First-principles data

Crystal & Space group & Functional & Result \\
\hline
TlPuSn$_{2}$Br$_{8}$ & No. 10 & r²SCAN+rVV10 & DOS effective mass m$_{d}$* of the conduction band 13 m0; N$_{C}$ (300 K) 1.2e+21 per cm³; E(next same-spin CB) − E(lowest CB) 0.03 eV; energy offset to the CBM of the other spin channel 1.19 eV; hole eff. mass 47 m0; DOS effective mass m*$_{DOS}$ (holes) 8.8 m0 \\
Rb6ZrF12 & R-3 & DFT-r2SCAN & PDOS(E$_{F}$) of zirconium 4d orbitals per eV per atom of Zr 0.00; PDOS(E$_{F}$) of fluorine 2p orbitals per eV per atom of F 1.18 \\